Q: What does revPBE+D3(BJ) give for ordered Cs0.5Li0.5Br0.25Cl0.75 (P-4m2, tetragonal) (remark: doubtful: the cell and its end members may not have kept one structure)?
A: The mixing enthalpy with respect to P4/nmm CsLiBr2 and P4/nmm CsLiCl2 is 7.153 meV atom⁻¹.